crystal	system	functional	remark	initial-state O 1s binding-energy shift (relative to its element's mean in the defect-free film) [eV]	initial-state O 1s binding-energy shift (relative to the same atom without the defect) [eV]
low-density a-InGaZnO4 (ρ = 5.24 g/cm³)	O atom (bonded to 2 Ga and 1 Zn; 2.71 Å from the defect) at an O vacancy holding one H (charge +1; as H on metal; the missing O was bonded to 2 In and 1 Zn; nearest metals In at 2.0 Å, In at 2.1 Å, Zn at 2.2 Å, Zn at 3.1 Å and Ga at 3.2 Å)	r²SCAN	not checked against measurements; a learned potential made the glass; without the cell's charged background, about 0.2 eV higher per unit of positive charge; with the core hole its sign may differ	0.47	0.19